{"compound": "CrSe", "space_group": "P6_3mc", "method": "PET-OMat-S (machine-learned potential)", "E_form [eV per atom]": -0.2}